## near-interface C dangling bond (three C–Si back bonds) in model 3 of polar-face 4H-SiC/SiO2 after F addition, at a depth of 0.9 Å in 4H-SiC, measured from interface 2 between its C face (000-1) and SiO2
HSE06 results
remark: one site in one model
length of the F atom's shortest bond, to C (charge state 0): 1.422 Å